Calculated properties

With PBEsol, we obtain for Ti4Ni4In2BiSb in I-4 a minimum optical phonon frequency ω_min at the Γ point (imaginary modes negative) of 89.47 1/cm.
Calculations on MgHg4Te5 in I-4m2 with PBEsol yield a minimum optical phonon frequency ω_min at the Γ point (imaginary modes negative) of 19.37 1/cm.
With PET-OMat-S (machine-learned potential), we obtain for In3BN4 in P-43m a minimum optical phonon frequency ω_min at the Γ point (imaginary modes negative) of 121.1 1/cm.
With r²SCAN, we obtain for orthorhombic BeSiN2 in Pna21 (at 2.5 GPa) a minimum optical phonon frequency ω_min at the Γ point (imaginary modes negative) of 304.2 1/cm, a one-third of the trace of the high-frequency dielectric tensor of 4.264 and an orientationally averaged refractive index in the long-wavelength limit of 2.065.
Calculations on SnMgO3 in P21/m (same cell size and shape as MgGeO3) with SevenNet-0+D3(BJ) (machine-learned potential) yield a minimum optical phonon frequency ω_min at the Γ point (imaginary modes negative) of 19.36 1/cm.
With HSE06, we obtain for HfZnBi in I4/mmm a minimum optical phonon frequency ω_min at the Γ point (imaginary modes negative) of 62.16 1/cm.
Calculations on Sn2Sc6SiTe3 in C2/m (under 1.5 GPa) with r²SCAN yield a minimum optical phonon frequency ω_min at the Γ point (imaginary modes negative) of 75.67 1/cm.
Calculations on Hg5MgSe4Te2 in P3m1 ((0001) plane strained biaxially by +2%) with PET-MAD-S 1.6 (machine-learned potential) yield a minimum optical phonon frequency ω_min at the Γ point (imaginary modes negative) of 15.36 1/cm.
Calculations on HfSrF6 in R-3m (same cell size and shape as SrTiF6) with PBEsol yield a minimum optical phonon frequency ω_min at the Γ point (imaginary modes negative) of -102.6 1/cm, a one-third of the trace of the high-frequency dielectric tensor of 2.526, an orientationally averaged refractive index in the long-wavelength limit of 1.589 and a Δn (ne − no) of 0.031.
With HISS, we obtain for Cu2InAlS4 in I-42m a minimum optical phonon frequency ω_min at the Γ point (imaginary modes negative) of 80.58 1/cm.
Calculations on RhYC2 in Amm2 ([010] axis strained uniaxially by -2%) with r²SCAN yield a minimum optical phonon frequency ω_min at the Γ point (imaginary modes negative) of 147.4 1/cm.
With LDA, we obtain for rock-salt TiN ((111) plane strained biaxially by -1%) a minimum optical phonon frequency ω_min at the Γ point (imaginary modes negative) of 563.7 1/cm.
With r²SCAN, we obtain for SnO2 in P21 a minimum optical phonon frequency ω_min at the Γ point (imaginary modes negative) of -34.19 1/cm, a one-third of the trace of the high-frequency dielectric tensor of 2.788 and an orientationally averaged refractive index in the long-wavelength limit of 1.670. Measurements on SnO2 (rutile, P42/mnm) find an electronic permittivity of 4 (directional average) and a refractive index of 2 (approximate).
Calculations on Ta2WIr in Fm-3m with SevenNet-0 (machine-learned potential) yield a minimum optical phonon frequency ω_min at the Γ point (imaginary modes negative) of 42.15 1/cm.
With PBEsol, we obtain for Ti2ZrWN4 in Pmm2 a minimum optical phonon frequency ω_min at the Γ point (imaginary modes negative) of 160.5 1/cm, an EPC constant λ of 0.421 and a mean free path of electrons at 300 K of 4.646 nm.
With PET-MAD-S 1.6 (machine-learned potential), we obtain for Hg4CdS2Se3 in Imm2 a minimum optical phonon frequency ω_min at the Γ point (imaginary modes negative) of 18.98 1/cm.